Calculated properties

We ran hybrid DFT (HSE06) on a silicon vacancy with 3 added hydrogen atoms near the interface of Si₃N₄ on silicon(001) (1.2 Å on the silicon side of interface no. 1) (remark: one site in one model; includes a wider rearrangement of the stack; its rebonding leaves an atom further out short of a bond; not checked against measurements) and found that its total detachment energy of 3 H to free atoms at unchanged charge state 0 is 8.24 eV. We ran PBEsol on r2SCAN+rVV10 geometries on La in place of Hf at the 180° domain wall on (010) in polar orthorhombic (Pca21) Hf0.5Zr0.5O2 (with the tetragonal pattern kept and the polar layers in register, cations ordered in planes that alternate along c, at -1% biaxial strain across the polar axis, charge -1, defect at (0, 0, 0) of the non-polar parent's cell, one defect per 53 Å² of wall, wall moving with oxygen staying in its cation tetrahedron) (remark: not checked against measurements; the wall slides freely from some places; uncorrected for its images' field, which can attract the wall) and found that its ΔE_barrier for the DW to pass the defect, overall, easier direction is 0.445 eV and its Ea for domain-wall motion past the defect (overall, hard direction) is 0.611 eV. We ran LAK on r2SCAN geometries on an In atom (bonded to 6 O; 3.74 Å from the defect) at an O vacancy holding one H (charge -1; as H on metal; the missing O was bonded to 4 In; nearest metals In at 1.7 Å, In at 1.9 Å, In at 2.6 Å, In at 2.6 Å and In at 4.0 Å) in a-In–Ga–Zn–O with cation ratio In:Ga:Zn = 10:1:1 (remark: such values missed their lab check, which had only other elements; a learned potential made the glass; it may ionize in a larger cell; metals trap two of the electrons, and in HSE06 such forms are almost never as stable as charge +1) and found that its ¹¹⁵In quadrupole coupling C_Q (eQV_zz/h) is 161 MHz. We ran r2SCAN on HSE06 geometries on a substitutional Ag impurity at the Hf site (Ag_Hf) in m-HfO₂ (charge 0, spin 1/2, about C1 symmetry, nucleus: Hf with 7 O at 2.07 to 2.16 Å, 2.07 Å from the atom with the most spin) and found that its spin-up minus spin-down electron count in the atom's Voronoi cell is -0.017 electrons. When the step in which surface-bound Al(CH₃CH(CH₂)CH₃)2 and RuCl₂(CO)₃ react to leave Al(CH₃CH(CH₂)CH₃)2Cl and RuCl(CO)₃ bound to the (110) face of RuAl terminated by aluminum and ruthenium is calculated with rev-vdW-DF2 (remark: this method missed its lab check; the saddle has no imaginary mode on a rigid slab), the activation energy relative to the separately adsorbed reactants is 0.15 eV. When an O atom (neighbours Ga at 1.80 Å (which has 4 O), Ga at 1.84 Å (3 O); 2.34 Å from the defect) at an O vacancy (charge 0; the missing O was bonded to 3 Ga; nearest metals Ga at 1.2 Å, Ga at 1.7 Å, Ga at 2.6 Å, Ga at 3.1 Å and Ga at 3.1 Å) in Ga-Zn-O in the amorphous phase (Ga:Zn at. ratio 5:1) (smeared by 1 eV, energy axis anchored to the peak position measured for ZnO) is calculated with r2SCAN with a full core hole (remark: not checked against measurements; a learned potential made the glass; includes a lasting rearrangement of the glass), the O K-edge XANES peak height (absolute cross section, peak 1 of 4) is 0.87 Mb, the maximum cross-section σ_max of O K-edge absorption peak 2 of 4 is 0.99 Mb, the O K-edge XAS peak height (absolute cross section, 3rd of 4 peaks) is 0.48 Mb and the maximum cross-section of the 4th of 4 peaks in the O K-edge absorption spectrum is 0.42 Mb. When an O atom (bonded to 4 Zn at 1.93 to 2.20 Å) in a-In–Ga–Zn–O with cation ratio In:Ga:Zn = 1:3:6 (defect-free, melt-quenched sample 6) is calculated with LAK on r2SCAN geometries (remark: such values missed their lab check; a learned potential made the glass; the sign means little, as η is near 1), the ¹⁷O NMR quadrupolar coupling parameter C_Q is 1.13 MHz. When a Ca–N defect pair (Ca_Ga–N_O) in β-Ga₂O₃ (charge +3, spin 1/2, on the O site with 3 Ga at a mean 1.91 Å and the Ga site with 6 O at a mean 2.00 Å, about C1 symmetry, nucleus: Ca with 5 O at 2.13 to 2.33 Å, part of the defect, 3.39 Å from the atom with the most spin) is calculated with DD-PBE0 on HSE06 geometries, the calcium-43 NQCC is -8.44 MHz and the spin-up minus spin-down electron count in the atom's Voronoi cell is 0.003 electrons. When a Zn atom (neighbours O at 1.95, 1.96, 2.03 and 2.46 Å; nearest metal Zn at 3.01 Å; 2.07 Å from the defect) at an O vacancy with one H 3.0 Å away (charge 0; as H on metal; the missing O was bonded to 2 Ga and 2 Zn; the metals nearest to the vacant site are Ga at 1.9 Å, Zn at 2.1 Å, Ga at 2.1 Å, Zn at 3.2 Å and Ga at 3.2 Å) in Ga-Zn-O in the amorphous phase (Ga:Zn at. ratio 2:1) is calculated with HSE06 on r2SCAN geometries (remark: not checked against measurements; a learned potential made the glass; the isotropic part lacks core polarization; this form is never the stable one in HSE06), the zinc-67 isotropic hyperfine constant is 50.9 MHz, the smallest-magnitude ⁶⁷Zn A-tensor principal component is 47.9 MHz, the ⁶⁷Zn HFC tensor principal value of intermediate magnitude is 48.1 MHz and the largest-magnitude principal component of the zinc-67 hyperfine interaction is 56.7 MHz. We ran PBEsol ΔSCF on r2SCAN+rVV10 geometries on a Si atom (in a molecule with no bond to the surface; bonded to N and 3 C) of intact adsorbed SiMe3(NMe2) on Ru(0001) fully covered with fcc-site H (coverage 0.99 × 10¹⁴ cm⁻²) (remark: not checked against measurements; the hole is probably overscreened in this small cell) and found that its core-level Si 2p3/2 binding-energy shift (relative to Si bonded to N and 3 C in gaseous SiMe3(NMe2), after adding the adsorbate-free surface's work function) is -0.67 eV. We ran binary-encounter-Bethe (BEB) theory on G0W0 levels//ωB97X-D3(BJ) on gaseous IrCp(CO)(NH3) (name: ammine(carbonyl)(cyclopentadienyl)iridium) (remark: not checked against measurements) and found that its electron-impact TICS at 8 eV is 0.851 Å², its electron-impact TICS at 10 eV is 2.50 Å², its electron-impact TICS at 12 eV is 4.48 Å², its electron-impact TICS at 15 eV is 7.61 Å², its electron-impact TICS at 20 eV is 13.2 Å² and its electron-impact TICS at 30 eV is 20.9 Å². We ran rev-vdW-DF2 on NH₃ on Ir(211) with 12.8 preadsorbed F atoms per nm² (1.09 nm² surface supercell) (remark: the layer rearranges into a higher form than its reference, and a lower one may exist) and found that its adsorbate net charge from Bader charge analysis is 0.38 e, its work function shift upon adsorption is 0.00 eV and its wavenumber of the stiffest harmonic adsorbate mode is 3333 cm-1. When N-site O at an a-type TED in GaN [P6₃mc] (Burgers vector 1/3⟨11-20⟩, line along [0001], glide plane (1-100), core structure: 8 ring, one defect per 10.4 Å of line) is calculated with DFT (r2SCAN), the nearest-neighbor distance of O at the dislocation core, charge state +1 is 1.83 Å, the Löwdin atomic charge of O at the dislocation core (defect charge state +1) is -0.69 e, the separation between the most favourable binding site and the centre of the dislocation core in charge state +1 is 0.6 Å and the percentage excess in Voronoi volume, in the pristine core, at its preferred site in charge state +1 is 4.4 %. When a C–S defect pair (C_Si–S_O) in low quartz (SiO₂) (charge +1, spin 1/2, about C1 symmetry, nucleus: O with 2 Si at 1.61 to 1.62 Å, 2.96 Å from the atom with the most spin) is calculated with hybrid DFT (HSE06), the oxygen-17 hyperfine interaction tensor eigenvalue closest to zero is 2.22 MHz, the ¹⁷O principal hyperfine coupling constant (middle by magnitude) is 2.26 MHz, the largest-magnitude principal value of the ¹⁷O hyperfine tensor is -9.12 MHz and the core spin-polarisation contribution to A_iso(¹⁷O) is 2.90 MHz. We ran PBEsol on HSE06 geometries on a N–Ti defect pair (N_O–Ti_Mg) in periclase (MgO) (charge 0, spin 1/2, about C4v symmetry, nucleus: O with 6 Mg at 2.09 to 2.10 Å, 4.71 Å from the atom with the most spin, mean of 8 alike) and found that its isotropic part of the ¹⁷O hyperfine tensor is -0.88 MHz, its anisotropic part b of the ¹⁷O hyperfine interaction (A∥ = a_iso + 2b) is -0.18 MHz, its e²qQ/h for ¹⁷O is 0.05 MHz and its spin-up minus spin-down electron count in the atom's Voronoi cell is 0.001 electrons. When N on O's site near the interface of Al2O3 on Al0.25Ga0.75N(0001) (2.8 Å into the amorphous Al2O3 from interface 1, the Ga face, (0001), of Al0.25Ga0.75N against Al2O3, at a site bonded to 4 Al) is calculated with DFT (r2SCAN) (remark: one site in one model; shallow levels aren't counted; includes a wider rearrangement of the stack; its depth differs with its charge), the equilibrium trap charge state with the Fermi level at Ev of Al₀.₂₅Ga₀.₇₅N is 2 e and the stable charge state at the CBM of Al₀.₂₅Ga₀.₇₅N is -1 e.